Calculated properties

Compound; Space group; System; Functional; Result
W2ReC3; P-62c; -; DFT (r2SCAN); heat of formation -0.10 eV atom⁻¹
WMo2O6; P42nm; -; r²SCAN+U; "volumetric mass density 7.46 g/cm^3; E_hull (compound itself excluded from the hull) 8 meV per atom; total DOS at the Fermi energy 0.01 per eV per atom"
Ge2Mo2N5; P63/mmc; -; DFT (r2SCAN); average volume per atom 11.2 Å3/atom
Sc2Se3; Fddd; temperature: 900, bands: hse06, carriers: electrons, doping: 19; AMSET without the carriers' screening of phonons (r²SCAN's bands fitted to HSE06's, with spin-orbit coupling); "n-type carrier mobility at 900 K computed with AMSET 12 cm2/V·s; electron drift mobility along the second-best axis at T = 900 K from AMSET 12 cm2/V·s; fraction of electron scattering due to polar phonons in the pure crystal at 900 K 98 %; inverse electron lifetime due to polar phonons in the impurity-free crystal at 900 K 296.4 per ps; μ_n from AMSET at 900 K and 10¹⁹ electrons/cm³ 11 cm2/V·s; AMSET n-type conductivity at 900 K for n = 10¹⁹ cm⁻³ 18 S/cm"
NaAuSn2Cl6; Pa-3; -; DFT (r2SCAN); K_0 9 GPa
MgHgTe2; R3m; -; strained cells' stresses (r²SCAN+rVV10); longitudinal modulus M passed to AMSET 58 GPa
ThSn6Ru4Te6; R-3; spin polarisation off; DFT (r2SCAN); average volume per atom 24.5 Å3/atom
Li4CuAgSb2; Pmma; -; r²SCAN+rVV10; average volume per atom 18.9 Å3/atom